monoclinic Ta$_2$NbSe$_2$S$_4$ (Cm) by r2SCAN+rVV10 -> net magnetic moment 0.00 μB per atom
Ti5NbC3 (C2/m), wavelength: 633, thickness: 10 by r2SCAN, for the best-conducting or the mean polarisation (remark: above a zero of ε1 at 0.42 eV that is too damped to count) -> energy of the lowest plasmon for the best-conducting or the mean polarisation 18.04 eV
tetragonal Sr$_2$Pd$_4$P$_3$ (I$\bar{4}$m2) by r²SCAN -> formation energy -0.97 eV per atom
tetragonal Ni$_8$Ru (I4/mmm) by LDA -> net magnetic moment 0.51 μB per atom